First-principles data

crystal; system; theory; ionization potential [eV]
zirconium nitride iodide; nanosheet; HSE06; 6.41
SnGeS3; sheet; PBEsol; 5.55